DFT results

We ran r²SCAN+rVV10 on Sr3SnSe4 (space group Pmm2) and found that its elastic constant (C11) is 84.0 GPa, its elastic constant (C12) is 14.1 GPa, its elastic constant (C13) is 38.6 GPa, its elastic constant (C22) is 111 GPa, its elastic constant (C23) is 12.9 GPa and its elastic constant (C33) is 75.6 GPa.